DFT results

Calculations on β-Ga2O3 (C2/m) with substitutional Pb_Ga at a concentration of 1.6×10²¹ cm⁻³ (4.17% of Ga sites) (neutral dopants periodically arranged on Cs sites with 6-fold oxygen coordination, undoped lattice constants from r2SCAN, SOC omitted) with TASK on r2SCAN geometries (remark: not checked against measurements; another form is close in energy, and other methods may prefer it) yield a shift of the valence band edge on doping (aligned at the host's cores) of -0.010 eV, a spectral weight kept by the valence band edge of 90 %, a share of the valence band edge on Pb of 0.4 % and a spin splitting of the valence band edge (minority minus majority) of 0.046 eV.
With HSE06 on r2SCAN geometries, we obtain for AlN:Se (P63mc, [Se] = 1.3×10²¹ cm⁻³, 2.78% of N sites) (periodic neutral dopants, r2SCAN lattice of the undoped material, dopant site symmetry m, SOC not included) (remark: not checked against measurements) a shift of the valence band edge on doping (aligned at the host's cores) of 0.050 eV, a spectral weight kept by the valence band edge of 86 %, a share of the valence band edge on Se of 10 %, a spin splitting of the valence band edge (minority minus majority) of 0.013 eV, a shift of the conduction band edge on doping (aligned at the host's cores) of -0.004 eV and a spectral weight kept by the conduction band edge of 74 %.
With LAK on r2SCAN geometries, we obtain for Zn2SnO4 (P4122) with 12.5% of the Zn sites occupied by Ta (3.1×10²¹ cm⁻³) (charge-neutral periodic doping, site bonded to 6 oxygen atoms, cell fixed to the undoped r2SCAN lattice, dopant site symmetry 1, no spin-orbit interaction) (remark: not checked against measurements; its carriers are neither clearly free nor bound) a shift of the valence band edge on doping (aligned at the host's cores) of -0.094 eV, a spectral weight kept by the valence band edge of 66 %, a share of the valence band edge on Ta of 0.6 % and a spin splitting of the valence band edge (minority minus majority) of 0.014 eV.
With TASK on r2SCAN geometries, we obtain for InGaZnO4 (R3m) with P on 11.1% of the Ga sites (1.4×10²¹ cm⁻³) (crystal with Ga and Zn in separate layers, periodic array of neutral dopants, at the undoped r2SCAN lattice, site symmetry m, no spin-orbit coupling) (remark: not checked against measurements; another form is close in energy, and other methods may prefer it) a shift of the valence band edge on doping (aligned at the host's cores) of -0.119 eV, a spectral weight kept by the valence band edge of 94 %, a share of the valence band edge on P of 0.1 %, a shift of the conduction band edge on doping (aligned at the host's cores) of -0.269 eV, a spectral weight kept by the conduction band edge of 96 % and a share of the conduction band edge on P of 2.2 %.
With r²SCAN, we obtain for MgZnO2:Ta (space group Pmc2₁) with Ta substituting 6.25% of Zn, [Ta_Zn] = 1.3×10²¹ cm⁻³ (long-range-ordered alloy, q = 0 dopant with periodic images, r2SCAN lattice of the undoped host, site point group m, no SOC) (remark: not checked against measurements; another form is close in energy, and other methods may prefer it; its carriers are neither clearly free nor bound) a shift of the valence band edge on doping (aligned at the host's cores) of -0.056 eV, a spectral weight kept by the valence band edge of 79 % and a share of the valence band edge on Ta of 0.1 %.
With HSE06 on r2SCAN geometries, we obtain for GaAs (F-43m) with Ca on 6.25% of the Ga sites (1.4×10²¹ cm⁻³) (periodic array of neutral dopants, at the undoped r2SCAN lattice, no spin-orbit coupling) (remark: not checked against measurements) a shift of the valence band edge on doping (aligned at the host's cores) of 0.080 eV, a spectral weight kept by the valence band edge of 90 %, a share of the valence band edge on Ca of 3.8 %, a shift of the conduction band edge on doping (aligned at the host's cores) of 0.126 eV, a spectral weight kept by the conduction band edge of 85 % and a share of the conduction band edge on Ca of 0.1 %.
Calculations on indium-doped c-ZnS (F-43m) (In on 6.25% of Zn sites, 1.6×10²¹ In atoms per cm³) (non-SOC calculation, ordered array of neutral impurities, host at its undoped r2SCAN lattice constants) with TASK on r2SCAN geometries (remark: not checked against measurements) yield a shift of the valence band edge on doping (aligned at the host's cores) of 0.026 eV, a spectral weight kept by the valence band edge of 96 %, a share of the valence band edge on In of 0.7 % and a spin splitting of the valence band edge (minority minus majority) of 0.032 eV.
Calculations on 2H-MoSe2 (P63/mmc) with a substitutional I_Se density of 6.7×10²⁰ cm⁻³ (2.08% of the Se sublattice) (ordered uncharged dopants in a bulk layered crystal, r2SCAN+rVV10-optimized lattice of the undoped material, spin-orbit effects ignored) with r2SCAN on r2SCAN+rVV10 geometries (remark: not checked against measurements) yield a shift of the valence band edge on doping (aligned at the host's cores) of -0.020 eV, a spectral weight kept by the valence band edge of 99 %, a share of the valence band edge on I of 0.2 %, a spin splitting of the valence band edge (minority minus majority) of 0.004 eV, a shift of the conduction band edge on doping (aligned at the host's cores) of -0.082 eV and a spectral weight kept by the conduction band edge of 86 %.
With TASK on r2SCAN geometries, we obtain for F-43m AlP with [Ge_Al] = 1.5×10²¹ cm⁻³ (6.25% of Al sites) (non-SOC calculation, ordered array of neutral impurities, host at its undoped r2SCAN lattice constants) (remark: not checked against measurements; its carriers are neither clearly free nor bound) a shift of the valence band edge on doping (aligned at the host's cores) of -0.035 eV, a spectral weight kept by the valence band edge of 99 %, a share of the valence band edge on Ge of 1.1 %, a spin splitting of the valence band edge (minority minus majority) of 0.027 eV, a shift of the conduction band edge on doping (aligned at the host's cores) of -0.061 eV and a spectral weight kept by the conduction band edge of 99 %.
Calculations on germanium-doped c-SrTiO3 (Pm-3m) (Ge on 6.25% of Ti sites, 1.0×10²¹ Ge atoms per cm³) (non-SOC calculation, ordered array of neutral impurities, host at its undoped r2SCAN lattice constants) with LAK on r2SCAN geometries (remark: not checked against measurements) yield a shift of the valence band edge on doping (aligned at the host's cores) of 0.015 eV, a spectral weight kept by the valence band edge of 100 %, a share of the valence band edge on Ge of 0.0 %, a shift of the conduction band edge on doping (aligned at the host's cores) of 0.042 eV, a spectral weight kept by the conduction band edge of 83 % and a share of the conduction band edge on Ge of 0.0 %.
With LAK on r2SCAN geometries, we obtain for heavily In-doped Si3Ge (P-4m2) with 0.521% substitution on the Si sublattice (1.9×10²⁰ cm⁻³) (ordered alloy, neutral dopant supercell, mm2 site bonded to 2 Si and 2 Ge, cell not relaxed after doping (undoped r2SCAN lattice), no spin-orbit) (remark: not checked against measurements; another form is close in energy, and other methods may prefer it) a shift of the valence band edge on doping (aligned at the host's cores) of 0.087 eV, a spectral weight kept by the valence band edge of 77 %, a share of the valence band edge on In of 4.5 %, a shift of the conduction band edge on doping (aligned at the host's cores) of 0.012 eV, a spectral weight kept by the conduction band edge of 99 % and a share of the conduction band edge on In of 0.3 %.
With TASK on r2SCAN geometries, we obtain for Si (Fd-3m) with Zn on 3.12% of the Si sites (1.5×10²¹ cm⁻³) (periodic array of neutral dopants, at the undoped r2SCAN lattice, no spin-orbit coupling) (remark: not checked against measurements) a shift of the valence band edge on doping (aligned at the host's cores) of 0.486 eV, a spectral weight kept by the valence band edge of 78 %, a share of the valence band edge on Zn of 11 %, a shift of the conduction band edge on doping (aligned at the host's cores) of 0.190 eV, a spectral weight kept by the conduction band edge of 97 % and a share of the conduction band edge on Zn of 2.5 %.
Calculations on Se-doped 4H-SiC (P6₃mc, 3.0×10²¹ cm⁻³, 6.25% of Si sites substituted) (r2SCAN cell dimensions of the dopant-free crystal, periodic neutral dopants, k site 4-fold coordinated by C, local point group m, spin-orbit effects excluded) with HSE06 on r2SCAN geometries (remark: not checked against measurements; another form is close in energy, and other methods may prefer it) yield a shift of the valence band edge on doping (aligned at the host's cores) of -0.051 eV, a spectral weight kept by the valence band edge of 87 % and a share of the valence band edge on Se of 3.5 %.
Calculations on 2H-WSe2 (P63/mmc) with a substitutional Te_Se density of 6.7×10²⁰ cm⁻³ (2.08% of the Se sublattice) (ordered uncharged dopants in a bulk layered crystal, r2SCAN+rVV10-optimized lattice of the undoped material, spin-orbit effects ignored) with HSE06 on r2SCAN+rVV10 geometries (remark: not checked against measurements) yield a shift of the valence band edge on doping (aligned at the host's cores) of 0.003 eV, a spectral weight kept by the valence band edge of 100 %, a share of the valence band edge on Te of 0.7 %, a shift of the conduction band edge on doping (aligned at the host's cores) of -0.016 eV, a spectral weight kept by the conduction band edge of 99 % and a share of the conduction band edge on Te of 1.5 %.
Calculations on cubic ZnS (F-43m) with Al on 3.12% of the Zn sites (8.0×10²⁰ cm⁻³) (periodic array of neutral dopants, at the undoped r2SCAN lattice, no spin-orbit coupling) with r²SCAN (remark: not checked against measurements) yield a shift of the valence band edge on doping (aligned at the host's cores) of -0.068 eV, a spectral weight kept by the valence band edge of 97 %, a share of the valence band edge on Al of 0.1 %, a shift of the conduction band edge on doping (aligned at the host's cores) of -0.060 eV, a spectral weight kept by the conduction band edge of 100 % and a share of the conduction band edge on Al of 1.5 %.
With HSE06 on r2SCAN geometries, we obtain for MgZnO2:Al (space group Pmc2₁) with Al substituting 12.5% of Mg, [Al_Mg] = 2.6×10²¹ cm⁻³ (ordered alloy, periodic dopants in charge state q = 0, undoped lattice parameters from r2SCAN, w/o SOC) (remark: not checked against measurements) a shift of the valence band edge on doping (aligned at the host's cores) of -0.115 eV, a spectral weight kept by the valence band edge of 93 %, a share of the valence band edge on Al of 0.3 %, a shift of the conduction band edge on doping (aligned at the host's cores) of -0.431 eV, a spectral weight kept by the conduction band edge of 98 % and a share of the conduction band edge on Al of 2.3 %.